Task: estimate the r²SCAN result for monoclinic lithium indium double molybdate (space group C2/c).
Answer: net spin moment 0.0 Bohr magnetons per atom

Task: estimate the r2SCAN+rVV10 result for monoclinic Bi3Te2Se2 (space group C2/m).
Answer: modulus of rigidity (G) 10 GPa and elastic modulus 27 GPa

Task: estimate the r²SCAN result for the (011) surface of beta-lithium metagallate.
Answer: surface energy σ 1.5 J/m^2

Q: What does G0W0 with spin-orbit coupling give for cubic MgCd3Se4 (space group P-43m)?
A: The calculated energy gap is 2.3 eV.

Task: estimate the r2SCAN+rVV10 result for rhombohedral La6WO12 (space group R-3).
Answer: net spin moment 0.0 Bohr magnetons per atom

Task: estimate the r²SCAN result for cubic magnesium scandium sulfide (space group Fd-3m).
Answer: lattice contribution to the thermal conductivity along a at 300 K (Boltzmann transport, r2SCAN functional) 10.37 W/(m K), κ_lat,b (300 K, BTE, r2SCAN) 10.37 W/(m K), lattice thermal conductivity along the c axis at 300 K (BTE, r2SCAN) 10.37 W/(m K), cutoff MFP giving half of the total lattice thermal conductivity at 300 K by the BTE with the r2SCAN meta-GGA 126.5 nm, κL (avg., isotopically pure, 300 K, r2SCAN-BTE) 10.43 W/(m K) and Γ_4ph/Γ_total of heat-carrying phonons at 300 K (r2SCAN, BTE) 5.8 %

Task: estimate the r²SCAN result for tetragonal CuInGeS4 (space group I-4).
Answer: net spin moment 0.0 Bohr magnetons per atom

Task: estimate the r²SCAN result for the (100) surface of cubic Lu2ZnSe4 (space group Fd-3m) (remark: may be polar).
Answer: surface energy σ 0.7 J/m^2

Q: What does AMSET (on r2SCAN's bands) give for rhombohedral dysprosium oxide fluoride?
A: The electron mobility in the photodiode is 13.3 cm²/Vs and the hole drift mobility in the photodiode is 4.6 cm²/Vs.

Task: estimate the derived from AMSET without the carriers' screening of phonons (r2SCAN's bands fitted to HSE06's, with spin-orbit coupling), and from the phonons' Boltzmann equation (r2SCAN) result for GaAlN2 (space group Pna21) (temperature: 600, bands: hse06, carriers: holes, doping: 19).
Answer: ZT_max (p-type, T = 600 K, κph scaled from 300 K) 0.0114

Q: What does r²SCAN give for the (116) surface of tetragonal TiCo4Ga3 (space group I4/mmm)?
A: The surface energy σ is 2.2 J/m^2.

Q: What does phonons alone in r2SCAN, at 300 K give for trigonal Zr2TiC3 (space group P-3m1)?
A: The electron mean free path λ at 300 K (r2SCAN, with any SOC correction) is 18.4 nm and the intrinsic (phonon-limited) resistivity ρe-ph at T = 300 K (r²SCAN plus SOC correction, if any) is 17.46 μΩ-cm.